Computed values

[r²SCAN+rVV10] WO2Cl2 (Pmc2_1), biaxial ε_∥ = -3%, (100) plane (remark: doubtful): shortest W–neighbor distance in the first coordination shell = 1.752 Å, longest W bond length in the first coordination shell = 1.785 Å
[PBEsol] Ta2WO8 (Cm), biaxial ε_∥ = +1.5%, (001) plane (remark: doubtful): shortest W–neighbor distance in the first coordination shell = 1.779 Å, longest W bond length in the first coordination shell = 2.079 Å